Simulation summary

| compound | space group | theory | net spin moment [μB per atom] |
|---|---|---|---|
| monoclinic K₃Sc₂GaO₆ | C2/m | r²SCAN | 0.00 |